Calculated properties

Mo (space group #229), randomly distributed Mn_Mo substitutional defects, concentration of 3.0 per 100 lattice sites, magnetic moments initialized parallel, no lattice vibrations, isotropic average, spin-up and spin-down channels conducting in parallel by r²SCAN + Kubo-Greenwood on PBEsol geometries (remark: spin mixing could raise it severalfold; functionals differ widely on it; this functional tends to overestimate metals' moments) -> electrical resistivity in the T → 0 limit 7.2 μΩ-cm, residual resistivity per unit defect concentration 2.4 μΩ cm per % of sites
zinc-blende GaAs (space group #216), S_As–H_i, μ_tot(q = +2) = 0 μB, μ_tot(q = +1) = 1 μB, q = +1 in a metastable atomic configuration by hybrid DFT (HSE06) (remark: one charge is never the lowest (negative U); the pair isn't bound at some charges; such energies were too low in their lab check) -> vertical emission energy for radiative electron capture at charge state +2 0.09 eV, vertical optical transition energy for electron ionization at q = +1 0.82 eV, vertical emission energy for radiative hole capture at charge state +1 0.54 eV, vertical optical ionization energy, hole to the valence band, initial charge state +2 1.26 eV
reaction Ir(Cp)* → Ir* + (Cp)* on Ir(111) precovered with 3.9 N per nm², simulation cell of 1.03 nm² in the surface plane by RPBE//rev-vdW-DF2 (remark: DFT didn't follow the whole path) -> activation energy from the adsorbed reactant 2.38 eV, reverse barrier height, Eb,rev, from products at infinite separation on the surface 0.57 eV, coverage-induced shift of the transition-state energy from its clean-surface value, both relative to the gas phase 0.71 eV
Cl-terminated Si(100)-(2×1) (one Cl per dimer atom), etch step Cl2(g) → Cl (on a further Si) + Cl (on a further Si and its neighbour Si), with the surface's Si-Si parted (the first reaction of Cl2 near the C-Si dimer bond of (*Si)2(*SiCl)CCl; C in place of the reacting Si atom), periodic slab with a lateral area of 1.18 nm² by RPBE//r²SCAN+rVV10 (remark: r2SCAN+rVV10 missed its lab check on barriers; a higher saddle may lie on the way; a lower path may exist; another bond may react more easily) -> Ea (from the adsorbed state) 1.47 eV, ΔE‡ measured from the separated reactants 1.56 eV, reverse activation energy 1.56 eV, overall Ea (max. rise from any state to a later state) 1.56 eV
α-cristobalite SiO2(101) surface with 4.9 single silanol groups per nm², band of the Hf-O stretch of OH bonded to Hf (mixed with the bend of OH bonded to Hf and Si; the 2nd highest in wavenumber of 3 such; one mode per cell) at the reacting site after the step O-Hf(C5H5)(OH)2* + H2O → O-Hf(OH)3* + CpH (earlier: HfCp(NMe2)3 binds at O-H and loses NMe2 as HNMe2, then H2O replaces the grafted group's NMe2 with OH, releasing HNMe2 (twice)), lateral cell size 1.6 nm² by DFT (PBEsol) (remark: such values missed their lab check in r2SCAN+rVV10; the product may have lower forms; less sure, as it couples to atoms that were held) -> harmonic vibrational wavenumber ν̃ 606 cm^-1
gas-phase dissociative electron attachment e⁻ + SbCl2(NEtMe) → SbCl2⁻ + NEtMe by ωB97M-V//ωB97X-D3(BJ) (remark: not checked against measurements; a ground state's spin is unsure) -> thermochemical threshold at 0 K 0.47 eV
In_Ti in a-Ti47N33O20, mean of the per-site values by PBEsol on r²SCAN geometries (remark: not checked against measurements; a learned potential made the glass; only 2 sites gave a value; sites were chosen for an easy hop of the host's atom) -> solute–vacancy binding energy for an adjacent Ti vacancy (positive = attraction) 0.25 eV, barrier to jump into a neighbouring Ti vacancy 0.30 eV, vacancy-assisted diffusion activation energy measured from the Ti self-diffusion value (difference of migration barriers, less the binding to the vacancy) -1.04 eV
single aluminum adatom on copper (110) subjected to 3% in-plane biaxial compression by transition-state theory on PBEsol with r²SCAN+rVV10's prefactor (remark: not checked against measurements; the adatom is metastable, as it's lower once it enters or rearranges the surface) -> rate constant k_hop(25 °C) per path, second easiest direction 8.3e-09 s⁻¹, rate constant k_hop(100 °C) per path, second easiest direction 0.00013 s⁻¹, rate constant k_hop(250 °C) per path, second easiest direction 8.5 s⁻¹, rate constant k_hop(400 °C) per path, second easiest direction 3900 s⁻¹
amorphous mixed oxide of indium, gallium and zinc in the atomic proportions 2:1:3, O atom (bonded to 4 Zn; 3.80 Å from the defect) at interstitial H (charge +1; as a hydroxyl; nearest metals Ga at 2.4 Å, In at 2.5 Å, Zn at 2.6 Å, Zn at 2.7 Å and In at 3.2 Å) by DFT (r2SCAN) (remark: such values missed their lab check; a learned potential made the glass; includes a lasting rearrangement of the glass) -> NQCC C_Q for ¹⁷O -1.53 MHz, asymmetry parameter of the nuclear quadrupole interaction 0.88
HCHO* → CH2* + O* on Ru(0001) with 3.1 nm⁻² of preadsorbed N,N'-dimethylacetamidinate, 1.59 nm² cell, Me-amd: N,N'-dimethylacetamidinate by optB88-vdW//rev-vdW-DF2 (remark: not checked against measurements) -> ΔE_rxn (species adsorbed separately) -1.11 eV
Au_6 cluster on uncovered β-Si3N4(0001), best structure from the search, no reaction with the substrate by DFT (PBEsol) (remark: the same calculation in r2SCAN+rVV10 missed its lab check; the surface is metastable, as it has a lower form) -> Eb/n relative to isolated adatoms (positive = attractive) 0.51 eV, adatom detachment energy (one atom, final state an isolated adatom) 0.53 eV
H-decorated V_O near the interface of HfO2/SiO2/Si(001), model 2, a-SiO2 region, 1.0 Å from interface 1 (top face of Si(001) facing SiO2) by HISS (remark: one site in one model; shallow levels aren't counted) -> equilibrium charge state at EF = E_VBM of Si 1 e, defect charge state with the Fermi level at the Si conduction band edge 0.00 e
B-Nb2O5, Cr_i defect, under the most favourable growth conditions for the dopant, Δμ_Cr = -1.45 eV relative to the elemental phase by r²SCAN with HSE06 band edges (remark: a lower state may be missing; not checked against measurements) -> formation energy (charge +3, Fermi level at VBM) -9.58 eV, formation energy (charge +2, Fermi level at VBM) -5.99 eV, formation energy (charge +1, Fermi level at VBM) -2.37 eV, midgap formation energy -3.48 eV
In2O3 (space group #206), bixbyite structure, shear on (011) along [1-11], other stress components relaxed by HSE06 on r²SCAN geometries (remark: on a coarse k-mesh that may miss the band edges) -> band gap at the r2SCAN maximum stress 2.08 eV
gas-phase DEA of BF3·py with loss of a neutral fluorine atom to give [BF2·py]⁻, py: pyridine by CCSD(T)//ωB97X-D3(BJ) (remark: not checked against measurements) -> thermochemical threshold at 0 K 5.32 eV
N2 on mono-Cl-terminated Ge(100)-(2×1), both dimer atoms carrying one Cl each, adsorbed as the whole molecule, 0.78 per square nanometre by rev-vdW-DF2//r²SCAN+rVV10 (remark: not checked against measurements) -> binding energy to the surface (negative if bound) -0.08 eV
gaseous CaH2, name: calcium dihydride by binary-encounter-Bethe (BEB) theory on G0W0 levels//ωB97X-D3(BJ) (remark: not checked against measurements) -> electron collisional ionisation rate coefficient in a Maxwellian plasma with kT_e = 2 eV 8.9e-16 m³/s, electron collisional ionisation rate coefficient in a Maxwellian plasma with kT_e = 3 eV 4.9e-15 m³/s, electron collisional ionisation rate coefficient in a Maxwellian plasma with kT_e = 5 eV 2.1e-14 m³/s, electron collisional ionisation rate coefficient in a Maxwellian plasma with kT_e = 10 eV 7.1e-14 m³/s
amorphous In-Ga-O with In:Ga = 2:1, O atom (neighbours In at 2.11 Å (which has 6 O), In at 2.13 Å (5 O), In at 2.23 Å (5 O), In at 2.25 Å (6 O)), undefected host, quenched structure no. 5 by r²SCAN ΔSCF (remark: not checked against measurements; a learned potential made the glass) -> ΔBE(O 1s) relative to the O mean in the defect-free film -0.01 eV
amorphous In-Zn-O with In:Zn = 5:1, O atom (bonded to 4 In; 3.10 Å from the defect) at interstitial H (charge -1; as a hydroxyl; nearest metals Zn at 2.2 Å, In at 2.3 Å, In at 2.6 Å, In at 2.8 Å and In at 3.4 Å) by DFT (r2SCAN) (remark: not checked against measurements; a learned potential made the glass; it may ionize in a larger cell; metals trap two of the electrons, and in HSE06 such forms are almost never as stable as charge +1; without the cell's charged background, about 0.2 eV higher per unit of positive charge; with the core hole its sign may differ) -> initial-state chemical shift of the O 1s binding energy from its mean in the defect-free film -0.27 eV, initial-state contribution to the O 1s binding energy shift, referenced to the same atom with no defect present -0.02 eV
freestanding anatase-phase (I41/amd) TiO2 nanosheet with (101) faces and 6 cation layers, 2×1 cell, bare, 2 Lu on Ti sites and 1 O vacancy per 39 Å² cell, dopants in the outermost cation layer by r²SCAN on r²SCAN+rVV10 geometries (remark: the same calculation in r2SCAN+rVV10 missed its lab check) -> segregation energy per Lu atom from the film center, negative if favored -0.124 eV per Lu
Al(C2H5)2Cp adsorbed on Al/Ru-terminated RuAl(110) by RPBE//rev-vdW-DF2 (remark: the same calculation in rev-vdW-DF2 missed its lab check; an adsorbate's ring lies on the surface, and has nearly left its metal) -> formation energy (against Al(C2H5)2Cp(g)) -0.87 eV, formation energy with Al(s), CH4(g) and H2(g) as reference states 8.87 eV
NbP (space group #109), structure type NbAs, shear plane (001), shear direction [110], other σij = 0 by DFT (r2SCAN) -> change in volume when sheared to 1.4% strain 0.0 %, change in volume when sheared to 3.5% strain 0.0 %, change in volume when sheared to 7% strain 0.2 %, change in volume when sheared to 10.5% strain 0.4 %, change in volume when sheared to 14% strain 0.7 %, change in volume when sheared to 17.5% strain 1.0 %
ZnInGaO4 (space group R3m), Fe on In's site, ordered model, charge +1, 4 unpaired electrons, no free-carrier scattering, 1e20 defects/cm³, 300 K, relaxation-time approximation by r²SCAN + T-matrix and Boltzmann transport (remark: this method missed its lab check on dopants that give free carriers; the defect's scattering is probably a little low; leaves out scattering by the defect's spin or reorientation; the change in the bonds probably reaches beyond the atoms calculated; the real, disordered material conducts heat much less well) -> upper cutoff frequency for 50% of the cumulative phonon thermal conductivity 1.5 THz, MFP below which phonons contribute 50% of the lattice thermal conductivity 230 nm
a vacancy of Pt beside an adatom of H in free-standing monolayer 1T-PtSe2 by hybrid DFT (HSE06) (remark: depends on the cell's size; an unsure charge correction; such values missed their lab check) -> transition level ε(2+/+) measured from the VBM -0.42 eV, transition level ε(2+/+) measured down from the CBM 2.40 eV, (+2/+1) charge transition level relative to the vacuum level -6.56 eV